Within PBE0-D3(BJ) on r2SCAN+rVV10 geometries, the reaction Se-Se + HF → Se-F + H-Se of one molecule with one Se-Se bond in As2Se3 (amorphous) (at one 2.35 Å bond picked for a low transition state, for a low product and as typical, with the attacked Se bonded to 1 Se and 1 As, and the leaving Se to 1 Se and 1 As at an angle of 101° to the bond) (remark: a learned potential made the glass; the highest of 2 saddles; the attacked bond doesn't fully break) is found to have a calculated gap of the cell at Γ (at the transition state) of 2.41 eV. Within PBE0-D3(BJ) on r2SCAN+rVV10 geometries, the reaction La-O + HF → La-F + H-O of one molecule with one La-O bond in amorphous La2Hf2O7 (at one 2.43 Å bond picked for a low transition state, with the attacked La bonded to 5 O, and the leaving O to 1 Hf and 2 La at angles of 118° and 129° to the bond) (remark: a learned potential made the glass; the molecule falls apart with no barrier; the attacked bond doesn't fully break) is found to have a calculated gap of the cell at Γ (in the product) of 6.24 eV. The reaction Ge-Ge + H2O → Ge-OH + H-Ge of one molecule with one Ge-Ge bond in GeSe (amorphous) (one scissile bond of 2.65 Å chosen for a low-energy transition state, 2 Se and 2 Ge around the attacked Ge, 2 Se and 2 Ge around the leaving Ge at 99°, 108° and 140° to the scissile bond) was studied in PBE0-D3(BJ) on r2SCAN+rVV10 geometries (remark: a learned potential made the glass; the highest of 2 saddles), where its calculated gap of the cell at Γ (at the transition state) equals 1.94 eV. Within PBE0-D3(BJ) on r2SCAN+rVV10 geometries, the reaction Hf-O + H2S → Hf-SH + H-O of one molecule with one Hf-O bond in amorphous HfO2 (at one 2.08 Å bond picked for a low transition state and for a low product, with the attacked Hf bonded to 6 O, and the leaving O to 3 Hf at angles of 106° and 147° to the bond) (remark: a learned potential made the glass; the highest of 2 saddles; the attacked bond doesn't fully break; a higher saddle may lie on the way) is found to have a calculated gap of the cell at Γ (at the transition state) of 5.52 eV. The reaction Si-O + H2S → Si-SH + H-O of one molecule with one Si-O bond in porous organosilicate glass (SiCOH) with two methyl groups to three Si (modelled as Si27C18O45H54) (at one 1.63 Å bond picked for a low transition state, with the attacked Si bonded to 3 O and 1 C, and the leaving O to 2 Si at an angle of 144° to the bond) was studied in PBE0-D3(BJ) on r2SCAN+rVV10 geometries (remark: the glass is a bond-switching model), where its calculated gap of the cell at Γ (before the molecule comes) equals 7.82 eV, its calculated gap of the cell at Γ (with the molecule beside it, before it reacts) equals 6.36 eV, its calculated gap of the cell at Γ (at the transition state) equals 6.08 eV and its calculated gap of the cell at Γ (in the product) equals 7.04 eV. The reaction Al-O + HF → Al-F + H-O of one molecule with one Al-O bond in MgAl2O4 (amorphous) (one 1.75 Å bond screened for low product energy, nearest neighbours 4 O for the attacked Al and 2 Al plus 1 Mg for the leaving O, whose remaining bonds lie 96° and 132° from this one) was studied in PBE0-D3(BJ) on r2SCAN+rVV10 geometries (remark: a learned potential made the glass; the molecule falls apart with no barrier; the attacked bond doesn't fully break), where its calculated gap of the cell at Γ (in the product) equals 6.24 eV. Within r2SCAN+rVV10, the reaction Si-O + CH3OH → Si-OCH3 + H-O of one molecule with one Si-O bond in amorphous SiO2 with one OH group to six Si (modelled as Si36O75H6) (at one 1.62 Å bond picked as typical, with the attacked Si bonded to 4 O, and the leaving O to 2 Si at an angle of 128° to the bond) (remark: the glass is a bond-switching model) is found to have a calculated gap of the cell at Γ (before the molecule comes) of 6.12 eV, a calculated gap of the cell at Γ (with the molecule beside it, before it reacts) of 5.47 eV and a calculated gap of the cell at Γ (in the product) of 5.64 eV. Within r2SCAN+rVV10, the reaction Si-O + HCl → Si-Cl + H-O of one molecule with one Si-O bond in MgSiO3 (amorphous) (one representative site: d(Si–O) = 1.62 Å, attacked Si neighbors 4 O, leaving O neighbors 1 Si + 2 Mg, ∠Si–O–X = 97°, 129° from this bond) (remark: a learned potential made the glass) is found to have a calculated gap of the cell at Γ (before the molecule comes) of 4.46 eV. The reaction Ga-O + NH3 → Ga-NH2 + H-O of one molecule with one Ga-O bond in amorphous Ga2O3 (at one 1.88 Å bond picked as typical, with the attacked Ga bonded to 4 O, and the leaving O to 3 Ga at angles of 123° and 136° to the bond) was studied in PBE0-D3(BJ) on r2SCAN+rVV10 geometries (remark: a learned potential made the glass; the attacked bond doesn't fully break), where its calculated gap of the cell at Γ (at the transition state) equals 4.27 eV and its calculated gap of the cell at Γ (in the product) equals 4.35 eV. Within PBE0-D3(BJ) on r2SCAN+rVV10 geometries, the reaction Nb-O + HF → Nb-F + H-O of one molecule with one Nb-O bond in Nb2O5 (amorphous) (representative scissile bond of 1.83 Å, attacked Nb center 5-fold coordinated by O, departing O 2-fold by Nb with a bond angle of 136°) (remark: a learned potential made the glass; the attacked bond doesn't fully break) is found to have a calculated gap of the cell at Γ (in the product) of 4.89 eV. The reaction La-O + CH3OH → La-OCH3 + H-O of one molecule with one La-O bond in La2Si2O7 (amorphous) (at one 2.16 Å bond selected for low transition-state and product energies, attacked La coordinated by 6 O, leaving O by 3 La, La–O–La angles of 127° and 138° to the breaking bond) was studied in PBE0-D3(BJ) on r2SCAN+rVV10 geometries (remark: a learned potential made the glass; the attacked bond doesn't fully break), where its calculated gap of the cell at Γ (at the transition state) equals 6.81 eV and its calculated gap of the cell at Γ (in the product) equals 6.49 eV. Within PBE0-D3(BJ) on r2SCAN+rVV10 geometries, the reaction W-O + H2S → W-SH + H-O of one molecule with one W-O bond in WO3 (amorphous) (single reaction site picked for a low TS: breaking bond 1.94 Å, first shell of attacked W 5 O, first shell of leaving O 2 W, angle at leaving atom 105°) (remark: a learned potential made the glass; its cells are open ones, with large voids) is found to have a calculated gap of the cell at Γ (before the molecule comes) of 4.40 eV and a calculated gap of the cell at Γ (with the molecule beside it, before it reacts) of 3.93 eV. Within PBE0-D3(BJ) on r2SCAN+rVV10 geometries, the reaction Al-O + HBr → Al-Br + H-O of one molecule with one Al-O bond in Al2SiO5 (amorphous) (at a typical 1.91 Å bond making Al–O–Al angles of 95° and 164°, target Al bonded to 6 O, leaving O to 3 Al) (remark: a learned potential made the glass) is found to have a calculated gap of the cell at Γ (before the molecule comes) of 6.51 eV. The reaction Sn-O + NH3 → Sn-NH2 + H-O of one molecule with one Sn-O bond in SnO2 (amorphous) (local geometry of one bond selected for a low transition state: length 2.05 Å, Sn–O–Sn angles involving it 106° and 126°, 5 O nearest neighbours at the attacked Sn, 3 Sn at the leaving O) was studied in PBE0-D3(BJ) on r2SCAN+rVV10 geometries (remark: a learned potential made the glass), where its calculated gap of the cell at Γ (before the molecule comes) equals 3.08 eV and its calculated gap of the cell at Γ (with the molecule beside it, before it reacts) equals 3.19 eV. The reaction Si-O + NH3 → Si-NH2 + H-O of one molecule with one Si-O bond in amorphous SiO2 of low density (at one 1.63 Å bond picked for a low transition state, with the attacked Si bonded to 4 O, and the leaving O to 2 Si at an angle of 125° to the bond) was studied in PBE0-D3(BJ) on r2SCAN+rVV10 geometries (remark: the glass is a bond-switching model), where its calculated gap of the cell at Γ (before the molecule comes) equals 8.24 eV, its calculated gap of the cell at Γ (with the molecule beside it, before it reacts) equals 7.56 eV, its calculated gap of the cell at Γ (at the transition state) equals 7.26 eV and its calculated gap of the cell at Γ (in the product) equals 7.41 eV. The reaction Si-Si + H2S → Si-SH + H-Si of one molecule with one Si-Si bond in a-Si:H (10% H, H12Si108 cell) (reaction at one typical bond 2.36 Å long, with 4 Si around the attacked silicon and 4 Si around the outgoing one, whose remaining bonds lie 88°, 102° and 111° from the reacting bond) was studied in r2SCAN+rVV10 (remark: a learned potential made the glass), where its calculated gap of the cell at Γ (before the molecule comes) equals 1.17 eV, its calculated gap of the cell at Γ (with the molecule beside it, before it reacts) equals 1.24 eV, its calculated gap of the cell at Γ (at the transition state) equals 1.10 eV and its calculated gap of the cell at Γ (in the product) equals 0.63 eV. Within PBE0-D3(BJ) on r2SCAN+rVV10 geometries, the reaction Al-O + HCl → Al-Cl + H-O of one molecule with one Al-O bond in amorphous Zr2Al2O7 (at one 1.85 Å bond picked for a low transition state, with the attacked Al bonded to 5 O, and the leaving O to 1 Al and 3 Zr at angles of 91°, 101° and 110° to the bond) (remark: a learned potential made the glass; the molecule falls apart with no barrier; the attacked bond doesn't fully break) is found to have a calculated gap of the cell at Γ (in the product) of 5.75 eV. The reaction Ge-Se + NH3 → Ge-NH2 + H-Se of one molecule with one Ge-Se bond in GeSe2 (amorphous) (representative scissile bond of 2.38 Å, attacked Ge center 4-fold coordinated by Se, departing Se 2-fold by Ge with a bond angle of 80°) was studied in PBE0-D3(BJ) on r2SCAN+rVV10 geometries (remark: a learned potential made the glass), where its calculated gap of the cell at Γ (before the molecule comes) equals 2.39 eV, its calculated gap of the cell at Γ (with the molecule beside it, before it reacts) equals 2.41 eV and its calculated gap of the cell at Γ (in the product) equals 2.39 eV. Within PBE0-D3(BJ) on r2SCAN+rVV10 geometries, the reaction Si-N + H2S → Si-SH + H-N of one molecule with one Si-N bond in SiOCN (amorphous, 11 at% H, model formula Si40O40N18C10H14) (at one 1.74 Å bond picked for a low transition state, with the attacked Si bonded to 1 O, 1 N and 2 C, and the leaving N to 1 H and 2 Si at angles of 113° and 121° to the bond) (remark: the glass is a bond-switching model) is found to have a calculated gap of the cell at Γ (before the molecule comes) of 6.67 eV and a calculated gap of the cell at Γ (with the molecule beside it, before it reacts) of 6.51 eV. The reaction Hf-N + HCl → Hf-Cl + H-N of one molecule with one Hf-N bond in amorphous Hf2Si2O5N2 (at one 2.12 Å bond picked for a low transition state, with the attacked Hf bonded to 3 O and 2 N, and the leaving N to 1 Si and 2 Hf at angles of 99° and 135° to the bond) was studied in PBE0-D3(BJ) on r2SCAN+rVV10 geometries (remark: a learned potential made the glass; the attacked bond doesn't fully break), where its calculated gap of the cell at Γ (at the transition state) equals 4.95 eV and its calculated gap of the cell at Γ (in the product) equals 4.93 eV. The reaction Ti-O + HCl → Ti-Cl + H-O of one molecule with one Ti-O bond in SrTiO3 (amorphous) (attack on Ti with 5 O ligands, at one bond of length 1.8 Å selected for a low TS, leaving O attached to 2 Ti and 1 Sr at 95° and 143° relative to the bond) was studied in PBE0-D3(BJ) on r2SCAN+rVV10 geometries (remark: a learned potential made the glass), where its calculated gap of the cell at Γ (before the molecule comes) equals 5.50 eV. Within PBE0-D3(BJ) on r2SCAN+rVV10 geometries, the reaction Na-O + H2 → Na-H + H-O of one molecule with one Na-O bond in Na2Si2O5 (amorphous) (at one 2.34 Å bond picked for a low transition state and for a low product, with the attacked Na bonded to 4 O, and the leaving O to 1 Si and 3 Na at angles of 101°, 104° and 135° to the bond) (remark: a learned potential made the glass) is found to have a calculated gap of the cell at Γ (before the molecule comes) of 5.85 eV and a calculated gap of the cell at Γ (with the molecule beside it, before it reacts) of 6.05 eV. Within PBE0-D3(BJ) on r2SCAN+rVV10 geometries, the reaction Al-O + HCl → Al-Cl + H-O of one molecule with one Al-O bond in HfAl2O5 (amorphous) (one representative site: d(Al–O) = 1.8 Å, attacked Al neighbors 5 O, leaving O neighbors 2 Al + 1 Hf, ∠Al–O–X = 101°, 103° from this bond) (remark: a learned potential made the glass; the molecule falls apart with no barrier; the attacked bond doesn't fully break) is found to have a calculated gap of the cell at Γ (in the product) of 6.27 eV. The reaction Zn-O + NH3 → Zn-NH2 + H-O of one molecule with one Zn-O bond in amorphous ZnSnO3 (at one 1.96 Å bond picked for a low product, with the attacked Zn bonded to 4 O, and the leaving O to 3 Zn and 1 Sn at angles of 98°, 109° and 148° to the bond) was studied in PBE0-D3(BJ) on r2SCAN+rVV10 geometries (remark: a learned potential made the glass; the attacked bond doesn't fully break), where its calculated gap of the cell at Γ (at the transition state) equals 3.09 eV and its calculated gap of the cell at Γ (in the product) equals 3.07 eV. Within PBE0-D3(BJ) on r2SCAN+rVV10 geometries, the reaction Si-O + HCl → Si-Cl + H-O of one molecule with one Si-O bond in borosilicate glass with four B to 15 Si (modelled as Si30B8O72) (at one 1.61 Å bond picked as typical, with the attacked Si bonded to 4 O, and the leaving O to 2 Si at an angle of 144° to the bond) (remark: the glass is a bond-switching model) is found to have a calculated gap of the cell at Γ (before the molecule comes) of 8.28 eV, a calculated gap of the cell at Γ (with the molecule beside it, before it reacts) of 8.14 eV, a calculated gap of the cell at Γ (at the transition state) of 7.19 eV and a calculated gap of the cell at Γ (in the product) of 7.93 eV.